Simulation summary

When Cs₂AgAuTe₂ (space group P-6m2, #187) (ε_[0001] = +0.5%, uniaxial) is calculated with PET-OMat-S+D3(BJ) (machine-learned potential), the mean atomic volume is 36.6 Å3/atom.
We ran optB88-vdW on alpha-PbO (space group P4/nmm) (+1.5% biaxial strain in the (110) plane) and found that its energy relative to the unstrained structure is 1.869 meV atom⁻¹ and its direction-averaged in-plane stress σ_ip (positive for tension) is 1.189 GPa.
We ran HSE06 on HfRh₂Ga (space group I4/mmm, #139) and found that its calculated band gap is 0.00 eV.
We ran r2SCAN+rVV10 on Ca₂Ge₄As₃P (space group Pm, #6) and found that its polycrystalline shear modulus in the Voigt-Reuss-Hill approximation is 45.56 GPa, its Young's modulus (Voigt–Reuss–Hill average) is 108.0 GPa, its maximum zone-centre vibrational frequency of the computational cell is 280.8 1/cm, its mixing energy relative to CaGe₂P₂ and CaGe₂As₂ in the R-3m structure is 2.861 meV atom⁻¹ and its ν_H is 0.185.
We ran PBEsol on Ta₂Mo₃Ni (space group R-3m, #166) and found that its bulk modulus B_0 is 245 GPa.
We ran r2SCAN on CdHgZnS₃ (space group P3m1, #156) (remark: without LO-TO splitting) and found that its maximum zone-center phonon frequency (no LO-TO splitting) is 323 1/cm.
We ran LDA on YSc₃C₂Te₂ (space group P3m1, #156) and found that its D(E) averaged from about 0.2 eV below to about 0.2 eV above E_F is 0.308 states/eV per atom.
When MgLa₃Y₂ (space group P4/mmm, #123) (ε_[110] = +0.75%, uniaxial) is calculated with r2SCAN (remark: doubtful: it relaxed to a cell whose proportions differ from the given one's by over 8%), the softest optical mode frequency at q = 0 (negative if unstable) is 47.30 1/cm.